Formula, Symmetry, Method, Remark, Result
C8H10P2, P2_1/c, r²SCAN+D3(BJ), doubtful, average electron effective mass 1.79 m_0
Hf2Hg3Rh, P4mm, MS2, -, DOS near EF (about ±0.2 eV) 0.568 states/eV per atom
Al4NiPtRu2, P4mm, r²SCAN, -, elastic constant C33 363.9 GPa; elastic constant C44 109.1 GPa; νH 0.282; isotropic aggregate VP 6.188 km/s; shear sound speed (polycrystalline) 3.409 km/s; elastic Debye temperature θD 479.0 K
RbPtO6I, P-31c, OFR2, -, average electron effective mass 2.63 m_0